Computed values

formula  space group  theory  electron polaron coupling constant α  stabilisation energy of the electron polaron [meV]  electron polaron effective mass [m_e]  effective longitudinal optical phonon frequency [meV]
In2TiO5  Pnma  DFT-r2SCAN  1.25  92  0.40  72